O vacancy near the interface of amorphous HfO2 on monolayer WS2, 3.2 Å into the amorphous HfO2 from interface 1, total charge 0, reaction: among the atoms of the O vacancy + H2, a step that breaks Hf-H and forms Hf-H
functional: RPBE
remark: one path at one site in one model; a more direct path may be much lower; a doubtful saddle; no saddle lies above both ends; not checked against measurements
apparent activation energy relative to the separated neutral site and gas-phase H2: 0.07 eV

Al2O3/Al0.25Ga0.75N(0001) interface with a nearby oxygen vacancy, 1.1 Å into the amorphous Al2O3 from interface 1, the Ga face, (0001), of Al0.25Ga0.75N against Al2O3, total charge 0, reaction: the O vacancy + H2 → 2 H on its cations
functional: r2SCAN meta-GGA
remark: one path at one site in one model; a doubtful saddle; no saddle lies above both ends; not checked against measurements
apparent activation energy relative to the separated neutral site and gas-phase H2: 1.07 eV

normal Al-O bond close to the amorphous Al2O3/SnO(001) interface, 0.4 Å into the amorphous Al2O3 from interface 1, total charge 0, reaction: Al-O + H2 → Al-H + H-O
functional: RPBE
remark: one path at one site in one model; an end point may not be fully relaxed; may include a change elsewhere in the stack; no saddle lies above both ends; not checked against measurements
apparent activation energy relative to the separated neutral site and gas-phase H2: 1.82 eV

V_O near the a-Hf0.5Zr0.5O2/a-SiO2 interface, 1.2 Å into the amorphous Hf0.5Zr0.5O2 from interface 1, total charge 0, reaction: the O vacancy + H2 → 2 H on its cations
functional: r2SCAN+rVV10
remark: one path at one site in one model; the H2 is bound to the site; not checked against measurements
apparent activation energy relative to the separated neutral site and gas-phase H2: 0.49 eV
energy of the reaction-path end point relative to the neutral site and H2 at infinite separation: -1.39 eV

normal As-As bond close to the interface between Al2O3 and the As-terminated GaAs(001) surface, 1.5 Å into the GaAs from interface 2, the lower As-terminated (001) face of GaAs against Al2O3, total charge 0, reaction: among the atoms of As-As + H2, a step that breaks As-As, As-H, As-H, O-Al and Al-H and forms As-H, As-H and As-H
functional: r2SCAN meta-GGA
remark: one path at one site in one model; a more direct path may be much lower; more than one step, with one saddle converged; r2SCAN's zero-point terms may not suit the hybrids; not checked against measurements
apparent activation energy relative to the separated neutral site and gas-phase H2: 1.03 eV